Simulation summary

When AgInAl5 [P4/mmm] is calculated with HISS+SOC, the average DOS within approximately ±0.2 eV of the Fermi level is 0.239 states/eV per atom.
We ran optB88-vdW on Nb3Ta2Mo2 [R-3m] and found that its average DOS within approximately ±0.2 eV of the Fermi level is 0.970 states/eV per atom.
When 2H-NbS2 [P63/mmc] (biaxial ε∥ = +1.5%, (0001) plane) is calculated with GFN1-xTB (tight binding) (remark: doubtful: it relaxed to a cell whose proportions differ from the given one's by over 8%), the average DOS within approximately ±0.2 eV of the Fermi level is 1.474 states/eV per atom, the E_strain is 3.810 meV/atom and the direction-averaged in-plane stress σip (positive for tension) is 2.098 GPa.
We ran r2SCAN on Ca2N2S [C2/c] (external pressure of 2 GPa) and found that its average DOS within approximately ±0.2 eV of the Fermi level is 0.476 states/eV per atom.
When Y5Ga4 [C2/m] is calculated with LDA, the average DOS within approximately ±0.2 eV of the Fermi level is 0.774 states/eV per atom.
When CV2 [P-3m1] (+2% biaxial strain in (11-20), no Poisson relaxation) is calculated with AM05, the average DOS within approximately ±0.2 eV of the Fermi level is 0.534 states/eV per atom and the average Fermi velocity is 2.039 10⁵ m/s.
We ran PBEsol+SOC on VRhTe [F-43m] and found that its average DOS within approximately ±0.2 eV of the Fermi level is 1.342 states/eV per atom, its largest local spin magnetic moment μ_spin is 1.914 μB and its magnitude of the largest atomic orbital magnetic moment is 0.022 μB.
We ran PBEsol on TaTiSi2 [R-3m] (lattice fixed to that of TaMoSi2) and found that its average DOS within approximately ±0.2 eV of the Fermi level is 0.585 states/eV per atom and its average Fermi velocity is 4.196 10⁵ m/s.
When KCaSn2O6 [Cmmm] is calculated with GAM, the average DOS within approximately ±0.2 eV of the Fermi level is 0.712 states/eV per atom.
We ran r2SCAN on Nb2CrSi6 [C222] and found that its average DOS within approximately ±0.2 eV of the Fermi level is 0.374 states/eV per atom.
We ran r2SCAN on InCoS2 [P63/mmc] and found that its average DOS within approximately ±0.2 eV of the Fermi level is 0.407 states/eV per atom.
When YNiIn [P-62m] (biaxial ε∥ = +2%, (10-10) plane) is calculated with r2SCAN, the average DOS within approximately ±0.2 eV of the Fermi level is 0.764 states/eV per atom and the direction-averaged in-plane stress σip (positive for tension) is 2.492 GPa.